Computed values

Calculations on Al₂Sc₂YN₅ [R3m] with PET-MAD-S 1.6+D3(BJ) (machine-learned potential) (remark: without LO-TO splitting) yield a highest-frequency Γ mode without LO–TO splitting of 735 cm-1.
With PET-OMat-S (machine-learned potential), we obtain for WMoO6 [P4/nmm] (+1.5% biaxial strain in the (001) plane) an elastic strain energy of 8.334 meV atom⁻¹ and an average in-plane stress (σxx + σyy)/2 (tensile > 0) of 6.152 GPa.